Computed values

Q: What does r²SCAN-L give for the strontium rhodium palladium phosphide SrRhPdP2 [I-4m2, no. 119]?
A: The near-Fermi-level density of states (DOS, window half-width ≈ 0.4 eV) is 0.607 states/eV per atom.

Q: What does HISS+SOC give for a 2D sheet of CaBiBS4 [C2/m, no. 12] (2 layers)?
A: The calculated bandgap energy is 3.03 eV.

Task: estimate the r2SCAN result for V2GaC [P63/mmc].
Answer: near-Fermi-level density of states (DOS, window half-width ≈ 0.4 eV) 0.562 states/eV per atom

Q: What does vdW-DF-C09 give for a cadmium atom occupying a copper lattice site (CdCu) in cubic Cu3N (1 in 24) (remark: doubtful: it includes the strain energy of another functional's geometry)?
A: The ΔE_sub is 0.21 eV.